Calculated properties

compound, system, method, remark, result
a-SiO2 with 4.1 Si-CH3 groups/nm², "etch step (*O)3Si(CH3) + H2O(g) → (*O)2Si(CH3)(OH) + *OH (H2O breaking the Si-O back bond), surface Si with pre-reaction bonds to O of 1.62, 1.64 and 1.67 Å and to C of 1.85 Å, of which the 1.62 Å one breaks, lateral cell area 1.45 nm²", transition-state theory on r²SCAN+rVV10, this method missed its lab check on barriers; may include the release of crowding strain; one patch of a glass that a learned potential made; one site of one small amorphous model, "base-10 logarithm of the reaction rate in s⁻¹ per unoccupied site, starting from the gaseous reactant at 1 Torr and 25 °C -16.2; base-10 logarithm of the reaction rate in s⁻¹ per unoccupied site, starting from the gaseous reactant at 1 Torr and 250 °C -8.4; base-10 logarithm of the reaction rate in s⁻¹ per unoccupied site, starting from the gaseous reactant at 1 Torr and 600 °C -4.1; log10 k (k in s⁻¹, reaction from the adsorbed state, 25 °C) -12.5; log10 k (k in s⁻¹, reaction from the adsorbed state, 250 °C) -2.5; log10 k (k in s⁻¹, reaction from the adsorbed state, 600 °C) 2.8"
Cl/Si(001)-(2×1) with rebonded SB-type steps, "reaction SiH2(g) + Cl* → SiH2Cl* (insertion in a surface bond) at a surface Si atom that is rebonded to a step, 4.73 nm² slab cell", transition-state theory on HSE06-D3(BJ)//r²SCAN+rVV10 with a ωB97M-V cluster correction, not checked against measurements; a higher saddle may lie on the way; a structure isn't fully relaxed, "log₁₀ of the rate of crossing the barrier from the gas, per free site, in s⁻¹, at p = 1 Torr and T = 400 °C 4.8; log₁₀ of the rate of crossing the barrier from the gas, per free site, in s⁻¹, at p = 1 Torr and T = 600 °C 4.1; log₁₀ of the rate of crossing the barrier from the gas, per free site, in s⁻¹, at p = 1 Torr and T = 800 °C 3.8; log₁₀ of the rate of crossing the barrier from the gas, per free site, in s⁻¹, at p = 1 Torr and T = 1000 °C 3.6"